First-principles data

| Formula | System | Functional | Remark | Enthalpy at 298 K relative to the separated reactants [kJ/mol] |
|---|---|---|---|---|
| pre-reaction complex of the gas-phase reaction SiCl(CH3)3 + Si(O)(OSiH3)3 → SiCl(CH2)(CH3)2 + Si(OH)(OSiH3)3 | doublet; second reactant: a molecular model of a non-bridging oxygen, which is an Si-O radical; surface modeled: silica | PBE0-D3(BJ)//ωB97X-D3(BJ) | not checked against measurements | -28.1 |
| entrance-channel complex of the gas-phase TiCl4 + H2O2 → Ti(OOH)Cl3 + HCl protolysis | singlet state | ωB97M-V//ωB97X-D3(BJ) | not checked against measurements | -33.5 |
| reactant complex of the gas-phase reaction Si(CH3)3(NHSi(CH3)3) + Si(NH2)4 → Si(CH3)3(NHSi(NH2)3) + Si(CH3)3(NH2) | singlet; second reactant: a molecular model of an amino group; surface modeled: silicon nitride | ωB97M-V//ωB97X-D3(BJ) | not checked against measurements | -26.9 |
| product complex (PC) for the ligand exchange RhCl3(g) + BH3(g) → RhHCl2(g) + BH2Cl(g) | singlet state | r2SCAN-D4//ωB97X-D3(BJ) | not checked against measurements; a ground state's spin is unsure | -264.7 |
| product complex (PC) for the ligand exchange SiH2I2(g) + Al(C2H5)3(g) → SiHI2CH2CH3(g) + AlH(C2H5)2(g) | singlet state | PW6B95-D3(BJ)//ωB97X-D3(BJ) | not checked against measurements | -68.4 |
| reactant complex of the gas-phase reaction MoO2Br2 + Si(OH)3(Si(OH)3) → Mo(OSi(OH)3)2Br2 | singlet; second reactant: a molecular model of an oxygen vacancy, which is an Si-Si bond; surface modeled: silica | r2SCAN-D4//ωB97X-D3(BJ) | not checked against measurements | -45.9 |
| reactant-side complex (gas-phase addition, MoO2F2 + CH3OH → Mo(OHCH2O)(OH)F2) | singlet state | ωB97M-V//ωB97X-D3(BJ) | not checked against measurements | -60.5 |
| product complex (PC) for the ligand exchange PtCl2(CO)2(g) + Al(CH3)3(g) → Pt(CH3)Cl(CO)2(g) + Al(CH3)2Cl(g) | singlet state | PW6B95-D3(BJ)//ωB97X-D3(BJ) | not checked against measurements | -182.0 |